Simulation summary

crystal & case & method & remark & result \\
\hline
wurtzite GaN with Zn on 4.17% of the cation sites and Hf on 4.17% of the cation sites & stress-free, one quasi-random Ga44Zn2Hf2N48 cell, lowest unconstrained path found for polarization reversal in 48 formula units & r2SCAN+rVV10 & not checked against measurements & switching barrier E_b 116.6 meV per formula unit \\
Ir(211): cyclo[CCH(O)CHCH₂CHCH]* → cyclo[CCH(O)CHCHCHCH]* + H* & - & harmonic transition-state theory on RPBE//rev-vdW-DF2 & - & log10 of the forward rate constant in s⁻¹ at 200 °C 7.8; log10 of the forward rate constant in s⁻¹ at 300 °C 8.8; log10 of the forward rate constant in s⁻¹ at 400 °C 9.5; lg(k_rev/s⁻¹) at 300 °C, site-normalised, unit coverages 2.9 \\
hydroxylated monoclinic HfO2(001), with 7.6 bridging OH per nm², after adsorbing 3.8 HF per nm² & reaction HF(g) → HF(surface, split or whole), 1.05 nm² cell & r2SCAN+rVV10 & not checked against measurements & mean ΔE_rxn from zero up to this coverage -1.67 eV; incremental reaction energy, averaged from 1.9 per nm² up to this coverage -1.54 eV \\
Hf(NMe2)4 adsorbed on bare Ge(100), with buckled dimers (p(2×2)) & adsorbed without dissociation, 0.78/nm² & rev-vdW-DF2//r2SCAN+rVV10 & the same calculation in r2SCAN+rVV10 missed its lab check & energy of adsorption, negative when adsorption is favorable -2.23 eV \\
hexagonal gallium nitride & boron–hydrogen defect pair (B(Ga)–Hᵢ), charge +1, Cs symmetry, local vibrational mode: the 4th highest of 13, a bend or wag of H across its bond to N & DFT (r2SCAN) & - & mode kinetic energy fraction on the defect H 0.48; proportion of the vibrational mode's kinetic energy carried by an N neighbour 1.52 Å away from the B of the defect (greater share of 2 such neighbours) 0.14; kinetic energy distribution (KED) fraction for the more weakly contributing of 2 N atoms located 1.52 Å from the defect B 0.13; normalized kinetic energy distribution (KED) weight in the mode for a neighboring N atom 1.01 Å away from the defect's H 0.13; mode kinetic energy fraction on the defect B 0.06; angle between the c axis and the displacement of the defect H atom 17 deg \\
amorphous SiO_x (x = 1.75) in a supercell of composition Si₄₀O₇₀ & reaction Si-Si + HF → Si-F + H-Si of one molecule with one Si-Si bond, representative site, bond length 2.32 Å, first shell of attacked Si: 3 O + 1 Si, first shell of leaving Si: 2 O + 2 Si at 106°, 106°, 117° to the bond & rev-vdW-DF2 on r2SCAN+rVV10 geometries & not checked against measurements; the glass is a bond-switching model & energy of the unreacted molecule adjacent to the bond vs. the isolated molecule and guest-free glass 0.10 eV \\
perovskite SrSnO3 & (110) film at +2% biaxial strain, space group Pnma, pseudocubic axes a ≤ b, single domain at 0 K and fixed strain & DFT (PBEsol) & not checked against measurements & lowest principal value of the static dielectric constant κ 16.5; second-largest principal static dielectric constant 17.3; maximum static dielectric eigenvalue ε_max 20.9 \\
the reaction CCCCC* → CCC* + C2* on Si-terminated NbSi2(10-12) & - & harmonic transition-state theory on optB88-vdW//rev-vdW-DF2 & the same calculation in rev-vdW-DF2 missed its lab check on barriers; the surface itself rearranges & log10 of the forward rate constant in s⁻¹ at 200 °C 3.7; log10 of the forward rate constant in s⁻¹ at 300 °C 5.3; log10 of the forward rate constant in s⁻¹ at 400 °C 6.5; lg(k_rev/s⁻¹) at 300 °C, site-normalised, unit coverages 1.4 \\